Computed values

compound, space group, case, theory, remark, result
Al8SbAs7, F-43m, "interstitial Cu, an ordered alloy", HSE06 + a hydrogenic model with r2SCAN's band mass, a lower state may be missing; less sure for a partly filled d or f shell; this method missed its lab check, trap level E_t − E_v (+/0) 1.63 eV; trap depth E_c − E_t (+/0) 0.03 eV
α-aluminum(III) oxide, -, "platinum at an interstitial site (Pt_{i}), net spin 1 μB at charge +1 and 0 μB at charge 0", HISS, this method missed its lab check, trap level E_t − E_v (+/0) 4.74 eV; trap depth E_c − E_t (+/0) 4.70 eV
rhombohedral dibismuth triselenide, "R-3m, no. 166", gold-on-bismuth substitution (Au_{Bi}), r2SCAN+rVV10 with HSE06 band edges, "spin-orbit coupling matters here, and is left out; less sure for a partly filled d or f shell; a charge may not be stable; this method missed its lab check", trap level E_t − E_v (2+/0) 0.22 eV; trap depth E_c − E_t (2+/0) 0.59 eV
diamond-cubic germanium, -, "substitutional osmium dopant (Os_{Ge}), in its lowest form at each charge", DD-r2SCAN, one charge would lose its carrier to a band, trap level E_t − E_v (0/−) 0.75 eV; pressure coefficient of ε(0/-1) − E_V 14 meV/GPa; linear pressure coefficient of E_CBM − ε(0/-1) 35 meV/GPa
zinc-blende indium monophosphide, "F-43m, no. 216", "indium-on-phosphorus antisite (In_{P}), net spin 3 μB at charge +1 and 2 μB at charge 0", r2SCAN meta-GGA, this method missed its lab check, trap level E_t − E_v (+/0) 0.45 eV; trap depth E_c − E_t (+/0) 0.58 eV
wurtzite gallium mononitride, -, "iron–vacancy defect pair (Fe_{Ga}–V_{N}), net spin 4 μB at charge +2 and 5 μB at charge +1", HSE06 hybrid DFT, -, trap level E_t − E_v (2+/+) 0.74 eV; trap depth E_c − E_t (2+/+) 2.48 eV
alpha-quartz germanium(IV) oxide, "P3_121, no. 152", platinum-on-germanium substitution (Pt_{Ge}), DD-RSH-CAM, "spin-orbit coupling matters here, and is left out; less sure for a partly filled d or f shell; the host's gap may be too wide", trap level E_t − E_v (2+/0) 3.37 eV; trap depth E_c − E_t (2+/0) 5.00 eV; trap level E_t − E_v (0/−) 4.87 eV; trap depth E_c − E_t (0/−) 3.50 eV; trap level E_t − E_v (−/2−) 6.75 eV; trap depth E_c − E_t (−/2−) 1.63 eV
c-diindium trioxide, -, "titanium–vacancy defect pair (Ti_{In}–V_{In}), on the In site with 6 O neighbours at a mean 2.18 Å and the In site with 6 O neighbours at a mean 2.19 Å, net spin 2 μB at charge +2 and 1 μB at charge +1", DD-r2SCAN, the same atoms are lower as another defect, trap level E_t − E_v (2+/+) 1.11 eV; trap depth E_c − E_t (2+/+) 2.41 eV
monoclinic hafnium(IV) oxide, "P2_1/c, no. 14", "carbon–lanthanum defect pair (C_{O}–La_{Hf}), on the O site with 3 Hf neighbours at a mean 2.08 Å, net spin 0 μB at charge +3 and 1 μB at charge +2", HSE06 hybrid DFT, it has rearranged away from the named sites, trap level E_t − E_v (3+/2+) 3.05 eV; trap depth E_c − E_t (3+/2+) 2.67 eV
magnesium monoxide, "Fm-3m, no. 225", "copper-on-magnesium substitution (Cu_{Mg}), net spin 2 μB at charge +1 and 1 μB at charge 0", HISS, this method missed its lab check, trap level E_t − E_v (+/0) 1.63 eV; trap depth E_c − E_t (+/0) 6.18 eV
"gold adatom on a single layer of BiOCl in vacuum, with no substrate", -, -, dielectric-dependent range-separated hybrid r2SCAN, the same atoms are lower as another defect; such values missed their lab check, trap level E_t − E_v (+/−) 3.66 eV; trap depth E_c − E_t (+/−) 1.28 eV; vacuum-aligned ε(+1/-1) -5.15 eV
diamond cubic elemental silicon, -, "bismuth–selenium defect pair (Bi_{Si}–Se_{Si}), in its lowest form at each charge", DD-r2SCAN, -, trap level E_t − E_v (+/0) 0.90 eV; pressure coefficient of ε(+1/0) − E_V -5 meV/GPa; linear pressure coefficient of E_CBM − ε(+1/0) -12 meV/GPa